DFT results

- clean ruthenium (0001) surface, phenol adsorbed, 1.01 nm² supercell: r²SCAN+rVV10 shift in the slab cell's dipole moment caused by adsorption (positive end towards vacuum counted as positive) 0.64 e Å, work function change upon adsorption -1.18 eV, ZPVE contribution to the adsorption energy -0.07 eV, ΔS_ads^harm at 250 °C, 1 bar -197 J/(mol K)
- vacant O site near the boundary between non-crystalline HfO2 and non-crystalline In3GaZn2O8, in the amorphous In3GaZn2O8, 0.5 Å away from interface 1: TASK (remark: one site in one model; a metastable level in HSE06; the glass itself may hold the carrier; a lower structure may be missing; the same calculation in HSE06 missed its lab check) (+2/+1) charge transition level above the VBM of amorphous In3GaZn2O8 1.62 eV
- Si(100)(2×1) with two Cl atoms per dimer (one on each Si), etch step (*Si)2(*SiCl)SiCl + HF(g) → (*Si)2(*SiCl)SiF + HCl(g) (HF replacing Cl), 1.18 nm² surface cell: transition-state theory on RPBE//r²SCAN+rVV10 (remark: r2SCAN+rVV10 missed its lab check on barriers) log10 of the forward rate per vacant site (s⁻¹) from the gas at a reactant partial pressure of 1 Torr and 25 °C -17.1, log10 of the forward rate per vacant site (s⁻¹) from the gas at a reactant partial pressure of 1 Torr and 250 °C -8.5, log10 of the forward rate per vacant site (s⁻¹) from the gas at a reactant partial pressure of 1 Torr and 600 °C -3.8
- amorphous mixed oxide of indium, gallium and zinc in the atomic proportions 2:2:1, O atom (of a hydroxyl; neighbours Zn at 2.00 Å (which has 4 O), In at 2.18 Å (6 O); H at 0.976 Å; 0.98 Å from the defect) at interstitial H (charge +1; as a hydroxyl; nearest metals Zn at 2.4 Å, Zn at 2.4 Å, In at 2.7 Å, In at 3.4 Å and Ga at 3.5 Å): r²SCAN with a full core hole (remark: such values missed their lab check; a learned potential made the glass) oxygen K-edge absorption threshold shift ΔE relative to the same atom in the absence of the defect 1.85 eV, O K-edge absorption centroid shift relative to the same atom without the defect 0.62 eV
- reaction AlH3(N(CH3)3)* → AlH3* + N(CH3)3* on Al-terminated θ-CuAl2(001) precovered with 2.2 acac per nm², 1.83 nm² cell, acac: acetylacetonate: harmonic transition-state theory on RPBE//rev-vdW-DF2 (remark: the layer has a lower arrangement that the search missed; the surface itself rearranges; the layer rearranges into a higher form than its reference, and a lower one may exist; only an estimate, as no saddle converged; may be too fast, as any rise to the separated fragments isn't counted) log10(reaction probability per collision from the gas) at 300 °C, site blocking by the layer ignored -12.4
- the product complex of the gas-phase protolysis MoF6 + H2O2 → Mo(OOH)F5 + HF, singlet: PBE0-D3(BJ)//ωB97X-D3(BJ) (remark: not checked against measurements) enthalpy at 298 K with respect to the infinitely separated reactants -41.6 kJ mol⁻¹
- amorphous InGaZnO4 of low density (5.53 g/cm³), O atom (bonded to 2 In, 1 Ga and 1 Zn; 3.22 Å from the defect) at an O vacancy (charge 0; the missing O was bonded to 1 In, 1 Ga and 1 Zn; nearest metals Zn at 2.2 Å, In at 2.2 Å, Ga at 2.6 Å, Zn at 3.2 Å and Zn at 3.3 Å): HSE06 on r²SCAN geometries (remark: such values missed their lab check; a learned potential made the glass; it may ionize in a larger cell) ¹⁷O C_Q -3.03 MHz
- nickel disilicide, close-packed B-type step (triangular microfacet) on the (111) surface, fluorite structure, unreconstructed, terrace ending in a whole Si-Ni-Si layer, one layer high, from the vicinal (221) surface with terraces 11.0 Å wide, second lowest-energy edge termination in PBEsol at midway chemical potentials, whose least coordinated atom is Ni with 4 neighbours, with 1 fewer Si atom per period than the crystal and its terraces would have: PBEsol reduction in step energy per period due to relaxation 306 meV, excess broken bonds over the flat terrace per repeat unit of the step edge (bond length ≤ 2.80 Å) 3.33, repeat distance along the step 3.81 Å, step height h 3.11 Å
- polar o-ZrO2 with 18.8% of the cations replaced by Yb and 4.69% of the O sites left vacant as compensation, σ = 0, single SQS configuration, Zr26Yb6O61: r²SCAN+rVV10 (remark: the polar phase is strongly distorted) mean atomic charge of Yb from Bader analysis 2.22 e, mean atomic charge of Zr from Bader analysis 2.68 e, mean atomic charge of O from Bader analysis -1.36 e
- formation of the P(SiH3)2⁻ product ion from gas-phase P(SiH3)3⁻ by SiH3 loss: ωB97M-V//ωB97X-D3(BJ) (remark: not checked against measurements; the ion is at best metastable) ΔE_diss(0 K) 0.72 eV
- dissociative (e,2e) reaction of gas-phase TiOBr leading to neutral TiO and the Br⁺ ion: r²SCAN-D4//ωB97X-D3(BJ) (remark: not checked against measurements) thermochemical threshold at 0 K 15.77 eV
- A-type lanthana, substitutional germanium on the lanthanum site, charge -1, atom: O with 1 Ge at 1.91 Å and 3 La at 2.48 to 2.62 Å, 1.9 Å from the defect: r2SCAN ground-state q_Bader(O) -1.37 e, Bader charge difference Δq of O (defective minus pristine crystal) 0.00 e
- gas-phase dissociative ionization e⁻ + In(vinyl)2 → In(vinyl)⁺ + C2H3 + 2 e⁻: B2GP-PLYP-D3(BJ)//ωB97X-D3(BJ) (remark: not checked against measurements) thermochemical threshold at 0 K 8.83 eV
- gaseous ZnEt(iPr), name: ethyl(isopropyl)zinc: ωB97M-V without VV10//ωB97X-D3(BJ) (remark: not checked against measurements) electronic contribution to the mean static polarizability 13.6 Å³
- B in place of one Si atom in the top plane of the Co/Si-terminated CoSi(100) surface: BEEF-vdW on rescaled rev-vdW-DF2 geometries (remark: the same calculation in rev-vdW-DF2 missed its lab check on pure metals) segregation energy relative to the equivalent site 4.4 Å below the surface (negative if this site is favored) -0.22 eV
- C-type yttria, substitutional copper on the yttrium site, most favourable atomic arrangement for each defect charge: HSE06 (remark: the supercell may bias an open shell's anisotropy; not checked against measurements) CTL (-1/-2) referenced to the valence band edge, cell volume changed hydrostatically by -1.5% 3.641 eV, CTL (-1/-2) referenced to the valence band edge, cell volume changed hydrostatically by +1.5% 3.406 eV, (-1/-2) transition level above the valence band maximum under -2% biaxial (001) in-plane strain, for the lowest-energy orientation 3.606 eV, (-1/-2) transition level above the valence band maximum under +2% biaxial (001) in-plane strain, for the lowest-energy orientation 3.269 eV, CTL (-1/-2) from the valence band edge at -1% strain, [110] uniaxial loading, most favourable orientation 3.560 eV, CTL (-1/-2) from the valence band edge at +1% strain, [110] uniaxial loading, most favourable orientation 3.504 eV
- amorphous mixed oxide of indium, gallium and zinc in the atomic proportions 1:2:1, 99 O atoms, defect-free quenched configuration #2: r2SCAN (remark: such values missed their lab check; a learned potential made the glass) mean absolute C_Q(¹⁷O) (all sites) 4.20 MHz, mean abs(C_Q) of ¹⁷O (64 sites, O–metal CN = 3) 4.87 MHz, mean abs(C_Q) of ¹⁷O (35 sites, O–metal CN = 4) 2.96 MHz
- a free-standing (-101) film of 8 cation layers cut from monoclinic (P21/c) ZrO2, with 2 × (O replaced by 2 F) on each face per 35 Å² cell: one-shot HSE06 on r²SCAN+rVV10 orbitals and geometries (remark: not checked against measurements; the k-mesh can miss a band edge) EA (bulk band edge, mean of both faces) 3.98 eV
- the reaction NH2* + O* → NH* + OH* on Si-terminated CoSi2(111): optB88-vdW//rev-vdW-DF2 (remark: not checked against measurements) reaction energy relative to isolated adsorbed species, without coadsorbate interactions 0.54 eV
- amorphous mixed oxide of indium, gallium and zinc in the atomic proportions 1:1:2, Zn atom (neighbours O at 1.91, 1.93, 2.02 and 2.32 Å; nearest metal Zn at 3.11 Å; 4.58 Å from the defect) at an O vacancy (charge +1; the missing O was bonded to 2 Ga and 1 Zn; nearest metals Ga at 1.6 Å, Ga at 2.0 Å, Zn at 2.3 Å, Zn at 3.5 Å and Ga at 3.6 Å): LAK on r²SCAN geometries (remark: a learned potential made the glass; this form is never the stable one in HSE06) s-like net spin within the atom's PAW radius 0.002 electrons, p-electron spin moment of the atom within its PAW sphere 0.003 electrons, l = 2 spin population in the atom's PAW augmentation sphere 0.002 electrons
- hexagonal gallium(III) nitride, substitutional sulfur on the nitrogen site, in the q = +1 charge state: r2SCAN (remark: such values missed their lab check, which had only other elements) initial-state contribution to the Ga 2p XPS binding-energy shift from the pristine crystal, averaged over 4 atoms 2.3 Å from the defect centre 0.84 eV, initial-state Ga 2p BE shift vs. pristine bulk (one atom, 3.2 Å from defect center) 0.49 eV
- amorphous In-Ga-Zn oxide (In:Ga:Zn = 5:1:6), In atom (bonded to 5 O at 2.09 to 2.48 Å), defect-free, quenched sample 4: r2SCAN (remark: such values missed their lab check, which had only other elements; a learned potential made the glass) C_Q(¹¹⁵In) 200 MHz, EFG asymmetry parameter η 0.72
- isolated system of one neutral carbon atom and one neutral molybdenum atom, classical trajectories on the repulsive branch of the lowest potential curve found, at the stated c.m. energy: scalar-relativistic CCSD(T) (remark: not checked against measurements) transport cross section at 100 eV 2.41 Å², transport cross section at 300 eV 1.45 Å², transport cross section at 1000 eV 0.679 Å², transport cross section at 3000 eV 0.297 Å²
- a-In2O3, In atom (bonded to 5 O at 2.06 to 2.25 Å), defect-free quenched configuration #3: LAK on r²SCAN geometries (remark: such values missed their lab check, which had only other elements; a learned potential made the glass) C_Q(¹¹⁵In) 294 MHz